FeIr3 (space group No. 221), pair: Fe Ir; PET-OMATPES, in a cluster expansion on structures that the potential relaxed and DFT didn't (remark: not scaled to DFT); degree of antisite disorder at T = 1000 K from an ML-potential cluster expansion rescaled to DFT 75 %; ordering energy ΔE_ord (CE of a machine-learned interatomic potential, with scaling to DFT) 22 meV atom⁻¹